Simulation summary

When the homogeneous gas reaction in which MoF6 and SiH2I2 swap ligands to yield MoF5I and SiH2FI is calculated with ωB97X-D3(BJ), the newly formed Mo–I bond distance in product 1 is 2.58 Å, the Mayer bond order of the new Mo-I bond in the first product is 1.40, the Hirshfeld charge of Mo in the first product is 1.00 e, the new Si–F bond length in the second product is 1.60 Å, the Mayer bond index for the Si-F bond formed in the second product is 1.11 and the q_Hirshfeld(Si) in product 2 is 0.39 e. When an intermediate complex in the gas-phase insertion reaction of MoO2I2 with SiCl2 forming MoO2(SiCl2I)I (singlet state, after bond formation but before bond cleavage) is calculated with ωB97X-D3(BJ), the molybdenum–iodine distance for the bond that the reaction cleaves is 2.88 Å, the MBO(Mo–I) for the bond broken during the reaction is 0.58, the distance between the Mo and Si atoms that become bonded in the reaction is 2.49 Å, the Mayer bond order of the Mo–Si bond formed in the reaction is 0.84, the distance between the Si and I atoms that become bonded in the reaction is 2.48 Å and the Mayer bond order of the Si–I bond formed in the reaction is 0.92. When the gas-phase protolysis MoO2Br2 + HI → MoO2BrI + HBr is calculated with ωB97X-D3(BJ), the newly formed Mo–I bond distance in product 1 is 2.57 Å, the Mayer bond order of the new Mo-I bond in the first product is 1.13, the Hirshfeld charge of Mo in the first product is 0.79 e, the new H–Br bond length in the second product is 1.42 Å and the Mayer bond index for the H-Br bond formed in the second product is 0.99.